DFT results

Fe4Cu2Tl4O9 (P-1, #2)
functional: DFT-r2SCAN
volume: 17 Å³ per atom

MnRbBr3 (Cmcm, #63)
functional: DFT-r2SCAN
magnetisation μ0M in r2SCAN: 0.00 T